Simulation summary

We ran r2SCAN on FeV2O6 (space group P4_2/mnm, tetragonal) and found that its volume is 10 Å³ per atom.